Simulation summary

Compound	Symmetry	Functional	Refractive index	Birefringence	experiment
Ho2Ti2O7	Fd-3m	PBE0, of the electrons alone, at long wavelengths	2.207	0.000	-
β-Y2Si2O7	-	r2SCAN, of the electrons alone, at long wavelengths	1.749	0.063	Y2Si2O7 (phase not stated): refractive index = 1.744 (at 589 nm, greatest principal value)
monoclinic Y2MoO6	-	r2SCAN, of the electrons alone, at long wavelengths	2.090	0.078	-
orthorhombic LaYO3	Pnma	HSE06, of the electrons alone, at long wavelengths	2.000	0.057	-
PbSn(BO3)2	R-3	r2SCAN, of the electrons alone, at long wavelengths	1.923	0.088	-
Ga2SnO4	Ama2	r2SCAN, of the electrons alone, at long wavelengths	1.981	0.081	-
Ca7PbPd8Te8O48	P-3	r2SCANh, of the electrons alone, at long wavelengths	2.126	0.430	-